Simulation summary

transition-state theory with Eckart tunneling on ωB97M-V//ωB97X-D3(BJ) gives the gas-phase reaction of WCl5 with HN(CH3)2 to form W(N(CH3)2)Cl4 by proton transfer and HCl elimination (remark: this method missed its lab check on rates; strong spin-orbit coupling is left out) a common logarithm of the high-pressure limiting rate coefficient in cm³ molecule⁻¹ s⁻¹ at 100 °C of -17.1, a common logarithm of the high-pressure limiting rate coefficient in cm³ molecule⁻¹ s⁻¹ at 200 °C of -16.5, a common logarithm of the high-pressure limiting rate coefficient in cm³ molecule⁻¹ s⁻¹ at 300 °C of -16.1 and a common logarithm of the high-pressure limiting rate coefficient in cm³ molecule⁻¹ s⁻¹ at 400 °C of -15.8.
transition-state theory with Eckart tunneling on CCSD(T)//ωB97X-D3(BJ) gives the metathesis reaction SiBr4 + SiH2Cl2 → SiBr3Cl + SiH2BrCl in the gas phase (remark: not checked against measurements; its basis overbinds saddles with such heavy atoms, so the barrier is probably too low) a common logarithm of the high-pressure limiting rate coefficient in cm³ molecule⁻¹ s⁻¹ at 100 °C of -41.5, a common logarithm of the high-pressure limiting rate coefficient in cm³ molecule⁻¹ s⁻¹ at 200 °C of -35.7, a common logarithm of the high-pressure limiting rate coefficient in cm³ molecule⁻¹ s⁻¹ at 300 °C of -31.9 and a common logarithm of the high-pressure limiting rate coefficient in cm³ molecule⁻¹ s⁻¹ at 400 °C of -29.2.
transition-state theory with Eckart tunneling on r²SCAN-D4//ωB97X-D3(BJ) predicts that the formation of Rh(CH2CHCH2)(C2H5)I(CO) from Rh(CH2CHCH2)(CO) and CH3CH2I by gas-phase oxidative addition (remark: the same calculation in ωB97M-V missed its lab check on rates; overstated, as the saddle lies below the reactants; may be far slower at low pressure; backside and radical paths weren't searched) has a common logarithm of the high-pressure limiting rate coefficient in cm³ molecule⁻¹ s⁻¹ at 100 °C of -9.6, a common logarithm of the high-pressure limiting rate coefficient in cm³ molecule⁻¹ s⁻¹ at 200 °C of -10.2, a common logarithm of the high-pressure limiting rate coefficient in cm³ molecule⁻¹ s⁻¹ at 300 °C of -11.0 and a common logarithm of the high-pressure limiting rate coefficient in cm³ molecule⁻¹ s⁻¹ at 400 °C of -11.7.
transition-state theory with Eckart tunneling on PW6B95-D3(BJ)//ωB97X-D3(BJ) predicts that the gas-phase ligand exchange RuCp2 + AlCl3 → RuCpCl + AlCpCl2 (remark: not checked against measurements; in ωB97M-V at 300 °C it's limited by the products' separation, so only an upper bound) has a common logarithm of the high-pressure limiting rate coefficient in cm³ molecule⁻¹ s⁻¹ at 100 °C of -38.8, a common logarithm of the high-pressure limiting rate coefficient in cm³ molecule⁻¹ s⁻¹ at 200 °C of -31.8, a common logarithm of the high-pressure limiting rate coefficient in cm³ molecule⁻¹ s⁻¹ at 300 °C of -27.3 and a common logarithm of the high-pressure limiting rate coefficient in cm³ molecule⁻¹ s⁻¹ at 400 °C of -24.1.
transition-state theory with Eckart tunneling on PW6B95-D3(BJ)//ωB97X-D3(BJ) predicts that the gas-phase oxidative addition NbCp(CO)3 + H2 → NbH2Cp(CO)3 (remark: the same calculation in ωB97M-V missed its lab check on rates; in ωB97M-V at 300 °C it's limited by collisions, so only an upper bound; overstated, as the saddle lies below the reactants; may be far slower at low pressure) has a common logarithm of the high-pressure limiting rate coefficient in cm³ molecule⁻¹ s⁻¹ at 100 °C of -8.8, a common logarithm of the high-pressure limiting rate coefficient in cm³ molecule⁻¹ s⁻¹ at 200 °C of -8.8, a common logarithm of the high-pressure limiting rate coefficient in cm³ molecule⁻¹ s⁻¹ at 300 °C of -8.8 and a common logarithm of the high-pressure limiting rate coefficient in cm³ molecule⁻¹ s⁻¹ at 400 °C of -8.8.
transition-state theory with Eckart tunneling on PW6B95-D3(BJ)//ωB97X-D3(BJ) predicts that the gas-phase reaction Al(CH3)3 + cyclo[OSiH2OSiH2OSiH2] → Al(OSiH2OSiH2OSiH2CH3)(CH3)2 (second reactant: a molecular model of a siloxane ring of three Si; surface modeled: silica) (remark: not checked against measurements) has a common logarithm of the high-pressure limiting rate coefficient in cm³ molecule⁻¹ s⁻¹ at 100 °C of -18.2, a common logarithm of the high-pressure limiting rate coefficient in cm³ molecule⁻¹ s⁻¹ at 200 °C of -17.5, a common logarithm of the high-pressure limiting rate coefficient in cm³ molecule⁻¹ s⁻¹ at 300 °C of -17.0 and a common logarithm of the high-pressure limiting rate coefficient in cm³ molecule⁻¹ s⁻¹ at 400 °C of -16.5.
transition-state theory with Eckart tunneling on ωB97M-V//ωB97X-D3(BJ) gives the gas-phase protolysis ZrCl4 + N2H4 → Zr(NH2NH)Cl3 + HCl (remark: this method missed its lab check on rates) a common logarithm of the high-pressure limiting rate coefficient in cm³ molecule⁻¹ s⁻¹ at 100 °C of -15.4, a common logarithm of the high-pressure limiting rate coefficient in cm³ molecule⁻¹ s⁻¹ at 200 °C of -14.9, a common logarithm of the high-pressure limiting rate coefficient in cm³ molecule⁻¹ s⁻¹ at 300 °C of -14.6 and a common logarithm of the high-pressure limiting rate coefficient in cm³ molecule⁻¹ s⁻¹ at 400 °C of -14.3.
transition-state theory with Eckart tunneling on ωB97M-V//ωB97X-D3(BJ) gives the gas-phase reaction NH3 + Si(OCH3)(OSiH3)3 → CH3OH + Si(NH2)(OSiH3)3 (second reactant: a molecular model of a methoxy group; surface modeled: silica) (remark: not checked against measurements) a common logarithm of the high-pressure limiting rate coefficient in cm³ molecule⁻¹ s⁻¹ at 100 °C of -33.5, a common logarithm of the high-pressure limiting rate coefficient in cm³ molecule⁻¹ s⁻¹ at 200 °C of -29.6, a common logarithm of the high-pressure limiting rate coefficient in cm³ molecule⁻¹ s⁻¹ at 300 °C of -27.0 and a common logarithm of the high-pressure limiting rate coefficient in cm³ molecule⁻¹ s⁻¹ at 400 °C of -25.1.
transition-state theory with Eckart tunneling on PBE0-D3(BJ)//ωB97X-D3(BJ) gives the gas-phase protolysis RhF6 + N2H4 → Rh(NH2NH)F5 + HF (remark: the same calculation in ωB97M-V missed its lab check on rates; in ωB97M-V at 300 °C it's limited by collisions, so only an upper bound; overstated, as the saddle lies below the reactants) a common logarithm of the high-pressure limiting rate coefficient in cm³ molecule⁻¹ s⁻¹ at 100 °C of -9.4, a common logarithm of the high-pressure limiting rate coefficient in cm³ molecule⁻¹ s⁻¹ at 200 °C of -9.3, a common logarithm of the high-pressure limiting rate coefficient in cm³ molecule⁻¹ s⁻¹ at 300 °C of -9.3 and a common logarithm of the high-pressure limiting rate coefficient in cm³ molecule⁻¹ s⁻¹ at 400 °C of -9.3.
transition-state theory with Eckart tunneling on PW6B95-D3(BJ)//ωB97X-D3(BJ) (ωB97X-V for some structures) predicts that the gas-phase formation of Mo(SiHCl2)Cl3 and HCl from MoCl4 and SiH2Cl2 by silylation (remark: not checked against measurements) has a common logarithm of the high-pressure limiting rate coefficient in cm³ molecule⁻¹ s⁻¹ at 100 °C of -33.2, a common logarithm of the high-pressure limiting rate coefficient in cm³ molecule⁻¹ s⁻¹ at 200 °C of -29.2, a common logarithm of the high-pressure limiting rate coefficient in cm³ molecule⁻¹ s⁻¹ at 300 °C of -26.5 and a common logarithm of the high-pressure limiting rate coefficient in cm³ molecule⁻¹ s⁻¹ at 400 °C of -24.6.
transition-state theory with Eckart tunneling on ωB97M-V//ωB97X-D3(BJ) predicts that the metathesis reaction MoCl5 + Si2H6 → MoHCl4 + SiH3SiH2Cl in the gas phase (remark: not checked against measurements) has a common logarithm of the high-pressure limiting rate coefficient in cm³ molecule⁻¹ s⁻¹ at 100 °C of -21.6, a common logarithm of the high-pressure limiting rate coefficient in cm³ molecule⁻¹ s⁻¹ at 200 °C of -20.2, a common logarithm of the high-pressure limiting rate coefficient in cm³ molecule⁻¹ s⁻¹ at 300 °C of -19.2 and a common logarithm of the high-pressure limiting rate coefficient in cm³ molecule⁻¹ s⁻¹ at 400 °C of -18.5.
transition-state theory with Eckart tunneling on ωB97M-V//ωB97X-D3(BJ) predicts that the gas-phase reaction CH3C(O)OH + Si(OCH3)(OSiH3)3 → CH3OH + Si(OSiH3)3(OC(O)(CH3)) (second reactant: a molecular model of a methoxy group; surface modeled: silica) (remark: not checked against measurements) has a common logarithm of the high-pressure limiting rate coefficient in cm³ molecule⁻¹ s⁻¹ at 100 °C of -21.3, a common logarithm of the high-pressure limiting rate coefficient in cm³ molecule⁻¹ s⁻¹ at 200 °C of -20.5, a common logarithm of the high-pressure limiting rate coefficient in cm³ molecule⁻¹ s⁻¹ at 300 °C of -19.9 and a common logarithm of the high-pressure limiting rate coefficient in cm³ molecule⁻¹ s⁻¹ at 400 °C of -19.5.
transition-state theory with Eckart tunneling on CCSD(T)//ωB97X-D3(BJ) gives the reaction of TiF4 with H2O2 to form Ti(OOH)F3 and HF in the gas phase (remark: the same calculation in ωB97M-V missed its lab check on rates; its basis overbinds saddles with such heavy atoms, so the barrier is probably too low) a common logarithm of the high-pressure limiting rate coefficient in cm³ molecule⁻¹ s⁻¹ at 100 °C of -16.6, a common logarithm of the high-pressure limiting rate coefficient in cm³ molecule⁻¹ s⁻¹ at 200 °C of -16.1, a common logarithm of the high-pressure limiting rate coefficient in cm³ molecule⁻¹ s⁻¹ at 300 °C of -15.7 and a common logarithm of the high-pressure limiting rate coefficient in cm³ molecule⁻¹ s⁻¹ at 400 °C of -15.4.
transition-state theory with Eckart tunneling on CCSD(T)//ωB97X-D3(BJ) gives the metathesis reaction RhCl(CO)2 + SiH2I2 → RhI(CO)2 + SiH2ClI in the gas phase (remark: not checked against measurements; overstated, as the saddle lies below the reactants; its basis overbinds saddles with such heavy atoms, so the barrier is probably too low) a common logarithm of the high-pressure limiting rate coefficient in cm³ molecule⁻¹ s⁻¹ at 100 °C of -9.7, a common logarithm of the high-pressure limiting rate coefficient in cm³ molecule⁻¹ s⁻¹ at 200 °C of -9.7, a common logarithm of the high-pressure limiting rate coefficient in cm³ molecule⁻¹ s⁻¹ at 300 °C of -10.2 and a common logarithm of the high-pressure limiting rate coefficient in cm³ molecule⁻¹ s⁻¹ at 400 °C of -10.9.
transition-state theory with Eckart tunneling on PW6B95-D3(BJ)//ωB97X-D3(BJ) predicts that the gas-phase oxidative addition MoCp2 + NH3 → MoH(NH2)Cp2 (remark: the same calculation in ωB97M-V missed its lab check on rates; needs a change of spin, so may be far slower; may be far slower at low pressure) has a log10 of the high-pressure rate constant k∞ (cm³ molecule⁻¹ s⁻¹) on the singlet potential energy surface at T = 100 °C of -23.3, a log10 of the high-pressure rate constant k∞ (cm³ molecule⁻¹ s⁻¹) on the singlet potential energy surface at T = 200 °C of -21.4, a log10 of the high-pressure rate constant k∞ (cm³ molecule⁻¹ s⁻¹) on the singlet potential energy surface at T = 300 °C of -20.2 and a log10 of the high-pressure rate constant k∞ (cm³ molecule⁻¹ s⁻¹) on the singlet potential energy surface at T = 400 °C of -19.2.
transition-state theory with Eckart tunneling on PBE0-D3(BJ)//ωB97X-D3(BJ) predicts that the gas-phase reaction of Ir(acac)(CO)2 with BCl3 to give IrCl(CO)2 and BCl2OC(CH3)(CHC(CH3)(O)) by ligand exchange (acac: acetylacetonate) (remark: not checked against measurements; overstated, as the saddle lies below the reactants) has a common logarithm of the high-pressure limiting rate coefficient in cm³ molecule⁻¹ s⁻¹ at 100 °C of -15.7, a common logarithm of the high-pressure limiting rate coefficient in cm³ molecule⁻¹ s⁻¹ at 200 °C of -15.6, a common logarithm of the high-pressure limiting rate coefficient in cm³ molecule⁻¹ s⁻¹ at 300 °C of -15.5 and a common logarithm of the high-pressure limiting rate coefficient in cm³ molecule⁻¹ s⁻¹ at 400 °C of -15.5.
transition-state theory with Eckart tunneling on ωB97M-V//ωB97X-D3(BJ) gives the ligand-exchange channel of the gas-phase TiF4 + SiH3N(CH3)2 reaction leading to Ti(N(CH3)2)F3 + SiH3F (remark: not checked against measurements; overstated, as the saddle lies below the reactants) a common logarithm of the high-pressure limiting rate coefficient in cm³ molecule⁻¹ s⁻¹ at 100 °C of -16.0, a common logarithm of the high-pressure limiting rate coefficient in cm³ molecule⁻¹ s⁻¹ at 200 °C of -15.8, a common logarithm of the high-pressure limiting rate coefficient in cm³ molecule⁻¹ s⁻¹ at 300 °C of -15.7 and a common logarithm of the high-pressure limiting rate coefficient in cm³ molecule⁻¹ s⁻¹ at 400 °C of -15.5.
transition-state theory with Eckart tunneling on CCSD(T)//ωB97X-D3(BJ) gives the metathesis reaction WCl6 + SiH2Cl2 → WHCl5 + SiHCl3 in the gas phase (remark: not checked against measurements; its basis overbinds saddles with such heavy atoms, so the barrier is probably too low) a common logarithm of the high-pressure limiting rate coefficient in cm³ molecule⁻¹ s⁻¹ at 100 °C of -27.7, a common logarithm of the high-pressure limiting rate coefficient in cm³ molecule⁻¹ s⁻¹ at 200 °C of -24.9, a common logarithm of the high-pressure limiting rate coefficient in cm³ molecule⁻¹ s⁻¹ at 300 °C of -23.1 and a common logarithm of the high-pressure limiting rate coefficient in cm³ molecule⁻¹ s⁻¹ at 400 °C of -21.8.
transition-state theory with Eckart tunneling on PBE0-D3(BJ)//ωB97X-D3(BJ) predicts that the gas-phase abstraction SiCl4 + H → SiCl3 + HCl has a common logarithm of the high-pressure limiting rate coefficient in cm³ molecule⁻¹ s⁻¹ at 100 °C of -18.9, a common logarithm of the high-pressure limiting rate coefficient in cm³ molecule⁻¹ s⁻¹ at 200 °C of -17.0, a common logarithm of the high-pressure limiting rate coefficient in cm³ molecule⁻¹ s⁻¹ at 300 °C of -15.8 and a common logarithm of the high-pressure limiting rate coefficient in cm³ molecule⁻¹ s⁻¹ at 400 °C of -14.9.
transition-state theory with Eckart tunneling on PW6B95-D3(BJ)//ωB97X-D3(BJ) (ωB97X-V for some structures) predicts that the gas-phase formation of WO(SiH3)Cl3 and HCl from WOCl4 and SiH4 by silylation (remark: not checked against measurements) has a common logarithm of the high-pressure limiting rate coefficient in cm³ molecule⁻¹ s⁻¹ at 100 °C of -30.8, a common logarithm of the high-pressure limiting rate coefficient in cm³ molecule⁻¹ s⁻¹ at 200 °C of -27.0, a common logarithm of the high-pressure limiting rate coefficient in cm³ molecule⁻¹ s⁻¹ at 300 °C of -24.4 and a common logarithm of the high-pressure limiting rate coefficient in cm³ molecule⁻¹ s⁻¹ at 400 °C of -22.6.
transition-state theory with Eckart tunneling on r²SCAN-D4//ωB97X-D3(BJ) predicts that the gas-phase ligand exchange Mo(N(CH3)2)4 + SiH2Cl2 → Mo(N(CH3)2)3Cl + SiH2ClN(CH3)2 (remark: not checked against measurements) has a common logarithm of the high-pressure limiting rate coefficient in cm³ molecule⁻¹ s⁻¹ at 100 °C of -20.2, a common logarithm of the high-pressure limiting rate coefficient in cm³ molecule⁻¹ s⁻¹ at 200 °C of -19.2, a common logarithm of the high-pressure limiting rate coefficient in cm³ molecule⁻¹ s⁻¹ at 300 °C of -18.5 and a common logarithm of the high-pressure limiting rate coefficient in cm³ molecule⁻¹ s⁻¹ at 400 °C of -18.0.
transition-state theory with Eckart tunneling on ωB97M-V//ωB97X-D3(BJ) predicts that the gas-phase reaction of TaCl5 with HN(CH3)2 to form Ta(N(CH3)2)Cl4 by proton transfer and HCl elimination (remark: this method missed its lab check on rates; the pair may be trapped as a complex) has a common logarithm of the high-pressure limiting rate coefficient in cm³ molecule⁻¹ s⁻¹ at 100 °C of -19.6, a common logarithm of the high-pressure limiting rate coefficient in cm³ molecule⁻¹ s⁻¹ at 200 °C of -18.5, a common logarithm of the high-pressure limiting rate coefficient in cm³ molecule⁻¹ s⁻¹ at 300 °C of -17.7 and a common logarithm of the high-pressure limiting rate coefficient in cm³ molecule⁻¹ s⁻¹ at 400 °C of -17.1.
transition-state theory with Eckart tunneling on CCSD(T)//ωB97X-D3(BJ) gives the gas-phase reaction H2O + cyclo[OSiH2OSiH2OSiH2] → HOSiH2OSiH2OSiH2OH (second reactant: a molecular model of a siloxane ring of three Si; surface modeled: silica) (remark: not checked against measurements) a common logarithm of the high-pressure limiting rate coefficient in cm³ molecule⁻¹ s⁻¹ at 100 °C of -28.9, a common logarithm of the high-pressure limiting rate coefficient in cm³ molecule⁻¹ s⁻¹ at 200 °C of -25.5, a common logarithm of the high-pressure limiting rate coefficient in cm³ molecule⁻¹ s⁻¹ at 300 °C of -23.2 and a common logarithm of the high-pressure limiting rate coefficient in cm³ molecule⁻¹ s⁻¹ at 400 °C of -21.6.
transition-state theory with Eckart tunneling on PBE0-D3(BJ)//ωB97X-D3(BJ) predicts that the gas-phase reaction MoOCl4 + Si(NH2)(OSiH3)3 → MoO(NHSi(OSiH3)3)Cl3 + HCl (second reactant: a molecular model of an amino group on oxide; surface modeled: silicon oxynitride) (remark: not checked against measurements) has a common logarithm of the high-pressure limiting rate coefficient in cm³ molecule⁻¹ s⁻¹ at 100 °C of -19.0, a common logarithm of the high-pressure limiting rate coefficient in cm³ molecule⁻¹ s⁻¹ at 200 °C of -18.6, a common logarithm of the high-pressure limiting rate coefficient in cm³ molecule⁻¹ s⁻¹ at 300 °C of -18.3 and a common logarithm of the high-pressure limiting rate coefficient in cm³ molecule⁻¹ s⁻¹ at 400 °C of -18.1.